Simulation summary

DyGe3Ti in P63/mmc, temperature: melting, phases: both | ab initio molecular dynamics (r²SCAN, at a learned potential's melting point) | V_solid at the calculated melting point Tm (ab initio MD) 20.15 Å³/atom
Bi3In3Na2 in P3m1, temperature: melting, phases: both | ab initio molecular dynamics (r²SCAN, at a learned potential's melting point) | V_solid at the calculated melting point Tm (ab initio MD) 33.94 Å³/atom
Rh2Sb in Fm-3m, temperature: melting, phases: both | ab initio molecular dynamics (r²SCAN, at a learned potential's melting point) | V_solid at the calculated melting point Tm (ab initio MD) 18.54 Å³/atom